1. Co2Ni (Fd-3m): r²SCAN net magnetic moment 1.48 μB/atom
2. VAlBO₄ (P4₁22, #91): r2SCAN+U net magnetic moment 0.00 μB/atom
3. Ni4PdPt (P4/mmm): r²SCAN net magnetic moment 0.66 μB/atom
4. Hg₂CaO₃ (C2, #5): r²SCAN net magnetic moment 0.00 μB/atom
5. CuCd4O(OH)3Cl4 (P3m1): r2SCAN+rVV10 net magnetic moment 0.00 μB/atom
6. AlGaPt (F4̄3m, #216): PBEsol net magnetic moment 0.00 μB/atom
7. SrLa4Ni2N5 (I4/mmm): r²SCAN (remark: the magnetic order is undecided) net magnetic moment 0.08 μB/atom
8. Cu2CoSbO5 (P-1): r2SCAN+U+rVV10 net magnetic moment 0.11 μB/atom
9. Cr2ZnGe (P63/mmc): r²SCAN net magnetic moment 0.00 μB/atom
10. VCr2CoAs3 (P-3m1): r2SCAN+rVV10 net magnetic moment 0.10 μB/atom
11. Ir₂SnO₇ (C2/c, #15): HSE06+D3 (remark: the magnetic order is undecided) net magnetic moment 0.00 μB/atom
12. SnBa₂O₃ (P2₁/c, #14): r2SCAN+rVV10 net magnetic moment 0.00 μB/atom
13. Ni₇Co (Fm3̄m, #225): r²SCAN net magnetic moment 0.86 μB/atom
14. Cr₂Ga₂NaO₄ (P3̄m1, #164): r2SCAN+U net magnetic moment 0.00 μB/atom
15. Mo₅Cr₂YO₁₂ (R3, #146): r2SCAN+U net magnetic moment 0.15 μB/atom
16. NiRuCl6 (P-31c): r2SCAN+U+rVV10 net magnetic moment 0.00 μB/atom
17. NiVSi₂ (Pbam, #55): r²SCAN (remark: the magnetic order is undecided) net magnetic moment 0.00 μB/atom
18. ScAgBa₂O₄ (P4/mmm, #123): r²SCAN net magnetic moment 0.00 μB/atom
19. Ti₁₁B₁₈C₂ (Immm, #71): r²SCAN net magnetic moment 0.00 μB/atom
20. Ti2Si5 (P-4m2): r²SCAN net magnetic moment 0.00 μB/atom
21. tungstenite (WS₂) (P6₃/mmc, #194): r2SCAN+rVV10 net magnetic moment 0.00 μB/atom
22. Tl2Sn2TaO5 (Cmmm): r²SCAN net magnetic moment 0.00 μB/atom
23. RuW₂Si₃ (R3̄m, #166): r²SCAN net magnetic moment 0.00 μB/atom
24. Sc₂Si (P4/mbm, #127): r²SCAN net magnetic moment 0.00 μB/atom
25. SnTiAg₂O₆ (Cmmm, #65): r2SCAN+rVV10 net magnetic moment 0.00 μB/atom
26. MoLa₂CaO₆ (P2₁/c, #14): r²SCAN net magnetic moment 0.00 μB/atom
27. TaHf₄BC₄ (I4/m, #87): r²SCAN net magnetic moment 0.00 μB/atom
28. SnGaMn₂Pa (I4mm, #107): r²SCAN net magnetic moment 0.19 μB/atom
29. Sb₄Se₅S (P1̄, #2): r2SCAN+rVV10 net magnetic moment 0.00 μB/atom
30. Mg4In14Sb17 (Cm): r²SCAN net magnetic moment 0.00 μB/atom
31. Pd₉Mn₇ (I4/mmm, #139): r²SCAN net magnetic moment 0.28 μB/atom
32. Ti₃Mn₂N₅ (R3̄m, #166): r2SCAN+U net magnetic moment 0.00 μB/atom